{"compound": "Sn2Si4C3Ge3", "space_group": "Pmm2", "system": "-1% biaxial strain in the (010) plane", "method": "GGA-PBEsol", "density of electronic states g(E) within roughly 0.4 eV on either side of the Fermi level [states/eV per atom]": 0.084, "E_strain [meV per atom]": 2.231, "⟨σ∥⟩ (tension positive) [GPa]": -1.946}
{"compound": "MnSn2TaO8", "space_group": "Immm", "method": "GGA-PBEsol", "density of electronic states g(E) within roughly 0.4 eV on either side of the Fermi level [states/eV per atom]": 0.139, "spin polarisation of the electronic states near the Fermi level [%]": 90.29, "G_VRH [GPa]": 64.57, "Young's modulus E in the Hill approximation [GPa]": 173.8, "highest Gamma-point phonon wavenumber of the calculated cell [cm⁻¹]": 773.6, "largest on-site spin moment [μB]": 3.343}
{"compound": "ordered Sn0.5Ge0.4375Si0.0625", "space_group": "No. 156", "system": "+1.5% (11-20) biaxial strain", "method": "r²SCAN", "density of electronic states g(E) within roughly 0.4 eV on either side of the Fermi level [states/eV per atom]": 0.121, "E_strain [meV per atom]": 4.194, "⟨σ∥⟩ (tension positive) [GPa]": 1.622}
{"compound": "WReS2Te2", "space_group": "No. 164", "method": "BEEF-vdW", "density of electronic states g(E) within roughly 0.4 eV on either side of the Fermi level [states/eV per atom]": 0.390}
{"compound": "Si6C5Sn", "space_group": "No. 156", "system": "under 1 GPa", "method": "rev-vdW-DF2", "density of electronic states g(E) within roughly 0.4 eV on either side of the Fermi level [states/eV per atom]": 0.244}
{"compound": "YScZr6Cu4", "space_group": "No. 107", "method": "LDA", "density of electronic states g(E) within roughly 0.4 eV on either side of the Fermi level [states/eV per atom]": 0.903}
{"compound": "Fe2CoMn3", "space_group": "No. 10", "system": "under 8 GPa", "method": "HSE", "density of electronic states g(E) within roughly 0.4 eV on either side of the Fermi level [states/eV per atom]": 0.452, "largest on-site spin moment [μB]": 3.378}
{"compound": "Sn2Si5C4Ge3", "space_group": "No. 160", "system": "under 1 GPa", "method": "rev-vdW-DF2", "density of electronic states g(E) within roughly 0.4 eV on either side of the Fermi level [states/eV per atom]": 0.202}
{"compound": "ZrPd3Te2Se6", "space_group": "No. 1", "method": "GGA-PBEsol", "density of electronic states g(E) within roughly 0.4 eV on either side of the Fermi level [states/eV per atom]": 0.396}
{"compound": "IrAuCd2In2", "space_group": "No. 123", "method": "HSE12s", "density of electronic states g(E) within roughly 0.4 eV on either side of the Fermi level [states/eV per atom]": 0.394}
{"compound": "PtPdV6Si4", "space_group": "Pm", "system": "on the lattice of PtPdNi6Si4", "method": "r2SCAN+rVV10", "density of electronic states g(E) within roughly 0.4 eV on either side of the Fermi level [states/eV per atom]": 0.567}
{"compound": "Ga7N2As3Sb2", "space_group": "No. 160", "system": "under 1 GPa", "method": "BEEF-vdW", "density of electronic states g(E) within roughly 0.4 eV on either side of the Fermi level [states/eV per atom]": 0.145}
{"compound": "Sc5Sb3S", "space_group": "No. 193", "method": "r²SCAN", "density of electronic states g(E) within roughly 0.4 eV on either side of the Fermi level [states/eV per atom]": 0.680}
{"compound": "WV2MoSe8", "space_group": "No. 8", "system": "-2.4% (100) biaxial strain", "method": "HSE06+D3(BJ)", "density of electronic states g(E) within roughly 0.4 eV on either side of the Fermi level [states/eV per atom]": 0.160}
{"compound": "La6SbBi5", "space_group": "No. 12", "system": "+0.75% axial strain in the [100] direction", "method": "r²SCAN", "density of electronic states g(E) within roughly 0.4 eV on either side of the Fermi level [states/eV per atom]": 0.120, "E_strain [meV per atom]": 0.385, "uniaxial stress (+ tensile, − compressive) [GPa]": 0.463}
{"compound": "Nb7C2N5", "space_group": "No. 71", "system": "(010) in-plane biaxial strain of +2%, no out-of-plane cell relaxation", "method": "r²SCAN", "density of electronic states g(E) within roughly 0.4 eV on either side of the Fermi level [states/eV per atom]": 0.424, "E_strain [meV per atom]": 18.02, "⟨σ∥⟩ (tension positive) [GPa]": 12.78}
{"compound": "La3TiAl2O9", "space_group": "No. 164", "system": "-3% (11-20) biaxial strain", "method": "GGA-PBEsol", "density of electronic states g(E) within roughly 0.4 eV on either side of the Fermi level [states/eV per atom]": 0.262, "spin polarisation of the electronic states near the Fermi level [%]": 37.70, "largest on-site spin moment [μB]": 0.471, "E_strain [meV per atom]": 21.28, "⟨σ∥⟩ (tension positive) [GPa]": -11.20}
{"compound": "MoCu3RuNi3", "space_group": "No. 8", "method": "HSE", "density of electronic states g(E) within roughly 0.4 eV on either side of the Fermi level [states/eV per atom]": 0.566}
{"compound": "MnGa2PO8", "space_group": "No. 65", "method": "optB86b-vdW+U", "density of electronic states g(E) within roughly 0.4 eV on either side of the Fermi level [states/eV per atom]": 0.414, "spin polarisation of the electronic states near the Fermi level [%]": 31.68, "largest on-site spin moment [μB]": 2.982}
{"compound": "MnFe2Al4", "space_group": "No. 166", "system": "under 20 GPa", "method": "LDA", "remark": "doubtful", "density of electronic states g(E) within roughly 0.4 eV on either side of the Fermi level [states/eV per atom]": 0.497, "largest on-site spin moment [μB]": 2.411}
{"compound": "CuSiP2", "space_group": "Ima2", "method": "GGA-PBEsol", "density of electronic states g(E) within roughly 0.4 eV on either side of the Fermi level [states/eV per atom]": 0.305}
{"compound": "Nb2Re2S5Te3", "space_group": "No. 156", "system": "+2% (0001) biaxial strain", "method": "HSE06+D3(BJ)", "density of electronic states g(E) within roughly 0.4 eV on either side of the Fermi level [states/eV per atom]": 0.389}
{"compound": "Ti2Hf2O7", "space_group": "No. 12", "method": "LDA", "density of electronic states g(E) within roughly 0.4 eV on either side of the Fermi level [states/eV per atom]": 0.506, "spin polarisation of the electronic states near the Fermi level [%]": 83.97, "largest on-site spin moment [μB]": 0.767}
{"compound": "Ag12Bi3Sn", "space_group": "No. 123", "method": "r2SCAN+D3(BJ)", "density of electronic states g(E) within roughly 0.4 eV on either side of the Fermi level [states/eV per atom]": 0.294}